{"compound": "InSr₄Si", "space_group": "C2/c, #15", "method": "r²SCAN", "enthalpy of formation [eV/atom]": -0.4}
{"compound": "VRuAg2", "space_group": "P4/nmm", "method": "r²SCAN", "enthalpy of formation [eV/atom]": -0.1}